Computed values

Task: estimate the r2SCAN meta-GGA result for tungsten on the silicon sublattice at the Si-core 90° Shockley partial dislocation in carborundum [F-43m, No. 216] (Burgers vector 1/6⟨112⟩, line along ⟨110⟩, glide plane (111), core structure: glide set, with the double-period reconstruction, one defect per 12.3 Å of line) (remark: this method missed its lab check in Si).
Answer: binding energy to the dislocation (positive if they attract, Fermi level 0.52 eV above the valence band) 0.77 eV and binding energy to the dislocation (positive if they attract, Fermi level 1.72 eV above the valence band) 1.24 eV

Q: What does r2SCAN meta-GGA give for interstitial He at the Lomer edge dislocation in Si [Fd-3m] (Burgers vector 1/2⟨110⟩, line along ⟨110⟩, glide plane (001), core structure: 5/7 ring, one defect per 15.4 Å of line) (remark: this method missed its lab check; the crystal between the cell's cores is strongly sheared)?
A: The binding energy to the dislocation (positive if they attract, Fermi level 0.21 eV above the valence band) is 0.70 eV and the binding energy to the dislocation (positive if they attract, Fermi level 0.54 eV above the valence band) is 0.70 eV.